Hf2PdAu3 (110) surface in P4mm, 4.9-Å-thick slab / r2SCAN+rVV10+SOC / density of states N(E) averaged over approximately EF ± 0.2 eV: 0.653 states/eV per atom
La3InO3 in C2/m, neutral indium vacancy, supercell of 28 atoms / r2SCAN / largest displacement magnitude among host-lattice atoms: 0.225 Å